an intermediate of the gas-phase ligand exchange IrH3F3 + SiH4 → IrH4F2 + SiH3F, quartet, whose only reacting bonds are the old Ir-F and the new Si-F by ωB97X-D3(BJ) => q_Hirshfeld (first reactant fragment) -0.23 e, spin density summed over the first reactant's atoms 2.03